Simulation summary

Au1 Mg1 Pt1 Ta1 in #119 was studied in LAK (remark: doubtful: it includes the strain energy of another functional's geometry), where its heat of formation equals -0.4 eV atom⁻¹.